Computed values

formula & case & theory & remark & transition level above valence band of monolayer WS2 (-1/-2) [eV] & transition level below conduction band of monolayer WS2 (-1/-2) [eV] & transition level above valence band of amorphous HfO2 (-1/-2) [eV] & transition level below conduction band of amorphous HfO2 (-1/-2) [eV] \\
\hline
interstitial oxygen near the interface between amorphous HfO2 and monolayer WS2 & 0.1 Å into the monolayer WS2 from interface 1, bonded to 1 S at charge 0, bonded to 1 H + 1 Hf at charge -2 & HSE06+D3(BJ) & one site in one model; a metastable level; the defect moves or rebonds away from this site; this method missed its lab check & 0.18 & 1.89 & 1.43 & 4.12 \\